DFT results

## Si, complex of interstitial C and a substitutional S dopant, charge +1, spin 1/2, about Cs symmetry, nucleus: Si with 4 Si at 2.35 Å, 5.43 Å from the atom with the most spin, mean of 2 alike
DD-PBE0 on HSE06 geometries results
remark: the isotropic part lacks core polarization
²⁹Si Fermi contact term: -3.15 MHz
anisotropic HF interaction constant b for ²⁹Si (defined by A∥ = a + 2b): -1.11 MHz